DFT-PBE gives TaNbN(100) surface in P4/nmm (7.9-Å-thick slab) an E_vac − EF of 3.6 eV.